crystal & space group & system & method & remark & result \\
\hline
Fe(110) with an adatom & - & reaction FeCl2(PMe3)* → FeCl2(PMe3)(g) at the added Fe atom (originally bonded to 4 Fe), 1.44 nm² cell & r2SCAN+rVV10 & not checked against measurements; a ligand lies nearer to the terrace than to the adatom; a state may be metastable & energy required for desorption of the etch product 4.12 eV \\
Al(C2H5)2(EtCp) adsorbed on Al-terminated Ni2Al3(10-11) & - & - & detailed balance with unit sticking on rev-vdW-DF2 & this method missed its lab check on binding energies; an adsorbate's ring lies on the surface, and has nearly left its metal & base-10 logarithm of the desorption rate constant in s⁻¹ at 200 °C -3.5; base-10 logarithm of the desorption rate constant in s⁻¹ at 300 °C 0.4; base-10 logarithm of the desorption rate constant in s⁻¹ at 400 °C 3.1 \\
O diffusion along the coincidence interface of Ir(111) with two sheets of graphene & - & matched at 13:16 surface cells, rotated by 13.9°, graphene strained by -0.5% and -0.5% & r2SCAN+rVV10 & the same calculation in r2SCAN missed its lab check; an idealized interface & Em of interstitial O along [-101] 0.82 eV; Em of interstitial O along [1-21] 0.82 eV \\
SiH3SiH2 on Si-precovered (8.9 nm⁻²), Si-terminated Mo3Si(110) & - & cell cross-section 1.35 nm^2 & r2SCAN+rVV10//rev-vdW-DF2 & the same calculation in rev-vdW-DF2 missed its lab check on clean surfaces; an adsorbate has partly split & ΔΔE_ads vs. clean surface (positive = weaker binding) 1.10 eV \\
thermal (non-plasma) ALD of NiSi on Ni/Si-terminated NiSi(010), b < a < c, using NiCl2(tmeda) and then SiH3N(CH3)2 & - & doses: 10 Pa for 2 s then 100 Pa for 10 s, with 5 s purges, tmeda: tetramethylethylenediamine & a mean-field microkinetic model on r2SCAN+rVV10//rev-vdW-DF2 (worse than guessing on published processes) & this model missed its lab check; growth from the precursor alone may be false; the model has no sink for the precursor's carbon, so any that stays limits growth; some by-products' volatility is assumed; the precursor may be bound too weakly, as this method favours another spin; saturation is unsure, as dense layers rebuild the surface; no growth of NiSi, with solid C favoured; that may be false, as this functional puts deposition too far uphill & net Ni growth per cycle at 200 °C 0.034 atoms/nm²; net Si growth per cycle at 200 °C 0.067 atoms/nm² \\
cubic yttria & Ia-3 & Ca_Y-H_i complex, charge 0, C1 symmetry, local vibrational mode: the 2nd highest of 3, a bend or wag of H across its bond to O & HSE06 at r2SCAN's lattice & - & harmonic frequency 961 cm⁻¹ \\
tetragonal PbTiO3(001) thin film (space group P4mm) with iridium (001) top and bottom electrodes shorted together & - & film 16 cation planes thick, bottom/top terminal layers TiO2/PbO, fcc Ir electrodes adopting the film's in-plane lattice parameter, abrupt, single-domain & PBEsol with a finer k-mesh on r2SCAN+rVV10 geometries & not checked against measurements & [E(P↑) − E(P↓)]/A -0.91 J m-2 \\
4H-SiC & P63mc & Al on Si's site next to interstitial F, on the hexagonal site of Si, net spin 0 μB at charge 0 and 1 μB at charge -1, in a metastable form at charge 0 & DD-r2SCAN & a lower electronic state was found; one charge is never the lowest (negative U); from an extrapolated curve; such values missed their lab check & relaxation energy in charge state -1, from the equilibrium geometry of charge state 0 3.75 eV \\
rhodium silicide & Pnma & migration of the Cl interstitial, in its stable configuration Cl displaces Si and occupies its site, along [010], where diffusion is fastest, Cl2 pressure of 1 bar, dilute limit assumed, compound formation neglected & RPBE + harmonic transition-state theory on rescaled r2SCAN geometries and vibrations & not checked against measurements; the small cell strains the saddle, raising its energy; one hop wasn't confirmed by a DFT saddle, so a barrier may be higher & log10 permeability in atoms/(m·s) at 100 °C -66.0; log10 permeability in atoms/(m·s) at 400 °C -28.7; log10 permeability in atoms/(m·s) at 800 °C -11.4 \\
amorphous indium gallium zinc oxide with an atomic ratio of In:Ga:Zn = 10:1:1 & - & In atom (bonded to 5 O; 3.62 Å from the defect) at an O vacancy holding two H (charge 0; as two H on metals; the missing O was bonded to 2 Ga and 1 Zn; nearest metals Ga at 1.6 Å, Ga at 2.1 Å, Zn at 2.1 Å, Ga at 3.2 Å and In at 3.5 Å) & DFT-r2SCAN & such values missed their lab check, which had only other elements; a learned potential made the glass; includes a lasting rearrangement of the glass & nuclear quadrupole interaction constant C_Q(¹¹⁵In) -268 MHz; η (EFG) 0.48 \\
bare (110)-oriented GaSb substrate & - & etch step *SbH2 + *SbH → *Sb + SbH3(g) (SbH3 forming from SbH2 and a neighbouring SbH; once the site has reacted with 3 HCl), supercell cross-section 1.58 nm² & HSE06-D3(BJ)//r2SCAN+rVV10 & not checked against measurements; a better way to the gas may need less; a higher saddle may lie on the way; includes a rearrangement after desorption; other bonds change too; the initial surface may have a lower form; the path doesn't form the gaseous product & ΔE_overall (maximum of later-state minus earlier-state energy, incl. desorption) 2.22 eV \\
rhombohedral LaAlO3 & R-3c & Si on La's site, with the pure elements as reservoirs & rev-vdW-DF2 with HSE06 band edges & not checked against measurements & formation energy (EF = Eg/2) 6.08 eV; thermodynamically stable charge state at EF = E_VBM + Eg/2 1 e \\
ferroelectric Pca2_1 ZrO2(001) film sandwiched between W(110) electrodes under short-circuit conditions & - & 8 cation planes thick, bcc W strained to fit the film, abrupt single-domain model, polarization counted from cubic fluorite, with 1/2 H added for each outermost cation at its top interface, at the top electrode & PBEsol with a finer k-mesh on r2SCAN+rVV10 geometries & the same calculation in r2SCAN+rVV10 missed its lab check; includes any change in the interface's bonding & n-type SBH difference between polarization states (away from minus toward the electrode) -0.16 eV \\
•Ge≡Ge3 defect near the SiO2/Ge(001) interface & - & 1.1 Å into the Ge from interface 2, total charge 0, reaction: Ge-H → bare Ge + H in a nearby bond & HISS + transition-state theory with a kT/h prefactor & one path at one site in one model; the products have a lower arrangement; not checked against measurements & log10 of the ZPE-corrected reverse rate constant in s⁻¹ at 125 °C 4.7; log10 of the ZPE-corrected reverse rate constant in s⁻¹ at 400 °C 8.3 \\
t-phase HfO2 (P42/nmc) with 6.25% Y (cation-site basis) and 1.56% compensating O vacancies (O-site basis) & - & in-plane lattice fixed to the polar phase's (111) plane at 0% biaxial strain, most stable orientation of this phase, one Hf30Y2O63 special quasirandom structure & r2SCAN+rVV10 & this method missed its lab check & film energy relative to the polar orthorhombic phase (Pca2_1) film 40.3 meV per formula unit \\
the reaction CCH2CHCC* + O* → CCHCHCC* + OH* on Ir(100) & - & - & rev-vdW-DF2 & not checked against measurements & ΔEr (each adsorbed species calculated separately) -0.16 eV \\
RuAl(110) with 4.0 Cl per nm² on its terrace & - & etch step *RuCl + *Cl → RuCl2(g) (the Ru is an adatom, and takes Cl from the terrace), 1.00 nm² cell & rev-vdW-DF2//r2SCAN+rVV10 & not checked against measurements; its electronic state is in doubt; r2SCAN+rVV10's magnetism here may be an artefact & E_rxn to the adsorbed product (lowest-energy configuration found) 0.48 eV \\
CuYP2S6 (monolayer, CuInP2S6-type) & - & with the ferroelectric distortion removed, ferroelectric-phase lattice kept & DFT (LDA) & not checked against measurements & energy difference ΔE vs. the polar structure 134.68 meV per 10-atom cell \\
Sn-N scission by HF2⁻ at an oxidized Sn nitride surface (aqueous, cluster model SnF3-NHSn(OH)3) & - & 3 additional explicit water molecules, 1 M etchant, pathway in which the metal first binds the incoming group & ωB97M-V/SMD//B3LYP-D4 & this method missed its lab check; includes the metal's uptake of water; the metal may hold too few waters; forms with a further bridge, which can be much lower, were left out & electronic energy of the post-reaction complex with respect to the separated reactants -346.6 kJ/mol \\
gaseous P(OEt)3 & - & name: triethoxyphosphine & CCSD(T)//ωB97X-D3(BJ) & not checked against measurements & IE_v 9.00 eV; adiabatic IP 7.88 eV \\
ScAl & Pm-3m & Ni migration by the vacancy mechanism, on Al's site, paired with a vacancy of Al & RPBE on r2SCAN geometries & the same calculation in r2SCAN missed its lab check; the whole cell distorts, so it may depend on the cell's size & activation energy for diffusion with a frozen-in vacancy concentration 1.96 eV \\
palladium silicide & P-62m & V_Pd–He complex, energetically preferred site on the Pd sublattice & r2SCAN+rVV10 on rescaled r2SCAN geometries & not checked against measurements & base-10 logarithm of the number of vacancies per host atom needed to bind half of the helium atoms at 100 °C -21.3; base-10 logarithm of the number of vacancies per host atom needed to bind half of the helium atoms at 400 °C -12.1; base-10 logarithm of the number of vacancies per host atom needed to bind half of the helium atoms at 800 °C -7.8 \\
gas-phase abstraction Si(CH3)3(N(CH3)2) + NH2 → Si(CH3)3(N(CH2)(CH3)) + NH3 & - & - & transition-state theory with Eckart tunneling on ωB97M-V//ωB97X-D3(BJ) & - & log10(k∞/k_coll) at 100 °C -5.7; log10(k∞/k_coll) at 200 °C -5.4; log10(k∞/k_coll) at 300 °C -5.2; log10(k∞/k_coll) at 400 °C -5.1 \\
silicon & - & S_Si-N_i complex, charge 0, Cs symmetry, local vibrational mode: the 3rd highest of 3 & PBEsol at r2SCAN's lattice & may depend on the cell's size and k-points & harmonic frequency 583 cm⁻¹ \\
gaseous TeBr2 & - & name: tellurium dibromide & binary-encounter-Bethe (BEB) theory on G0W0 levels//ωB97X-D3(BJ) & not checked against measurements & electron-impact TICS at 10 eV 0.450 Å²; electron-impact TICS at 12 eV 1.41 Å²; electron-impact TICS at 15 eV 4.05 Å²; electron-impact TICS at 20 eV 7.65 Å²; electron-impact TICS at 30 eV 11.8 Å²; electron-impact TICS at 50 eV 14.1 Å² \\
added chlorine atom in amorphous W2C & - & avg. over cells, lowest-energy site occupancy 1/2, equilibrium with Cl2 (ideal gas) & RPBE on rescaled r2SCAN geometries & not checked against measurements; a most stable site has a host atom moved to another place, and a lower one may have been missed; a site's energy may be too low, if the glass itself settled; a learned potential made the glass & log10 gas pressure (bar, 25 °C) 77.9; log10 gas pressure (bar, 100 °C) 64.2; log10 gas pressure (bar, 400 °C) 39.8 \\
rearranged form of amorphous Al2O3 with OH, then modified (added HCl: 7.2 per nm²) & - & recoil ejection of HCl from the surface, kick along the outward normal to the group HCl as a whole, which has no covalent bonds to the surface and whose Cl is outermost, 1.11 nm² cell at 0 K & DFT-r2SCAN & not checked against measurements; a learned potential made the glass & energy cost of removing a neutral HCl group with both fragment and surface held rigid 0.36 eV \\
CuAu-I ordered InGaAs2 & P-4m2 & point defect Ti_Ga, spin magnetic moments of 0 and 1 μB in charge states +1 and 0, respectively & HISS & one charge would lose its carrier to a band & mass-weighted atomic displacement between the relaxed +1 and 0 charge states 1.81 amu^½ Å; ΔR_max between charge states +1 and 0 0.07 Å \\
reaction FeBr2(CO)2(g) + e⁻ → FeBr(CO)2(g) + Br⁻(g) & - & - & CCSD(T)//ωB97X-D3(BJ) & not checked against measurements; a ground state's spin is unsure & thermochemical onset at 0 K -0.38 eV \\
(01-12) InF3 & - & reaction In* + 3 F* + 2 N2H4(g) → In vacancy + InF3(N2H4)2(g) at a top In atom (originally bonded to 6 F), 1.17 nm^2 surface supercell & ωB97M-V//r2SCAN+rVV10 & not checked against measurements & overall ΔE per removed atom 2.08 eV \\
magnesia & - & Ga_Mg-V_Mg complex, charge 0, spin 1/2, about Cs symmetry, nucleus: Ga with 6 O at 1.95 to 2.13 Å, part of the defect, 4.6 Å from the atom with the most spin & DFT-HSE06 & HSE06, which gave the structure, may spread the hole too far & e²qQ/h for ⁶⁹Ga -8.60 MHz; quadrupole asymmetry parameter 0.40; spin density integrated over the atom's Voronoi cell 0.000 electrons \\
barium tin oxide & Pm-3m & cubic perovskite phase, loaded in tension along [100] under uniaxial-stress conditions & DFT-r2SCAN & past the first instability in r2SCAN & σ_true at 22.5% tensile strain 20.3 GPa; σ_true at 25% tensile strain 20.2 GPa; σ_true at 27.5% tensile strain 19.9 GPa; σ_true at 30% tensile strain 19.5 GPa \\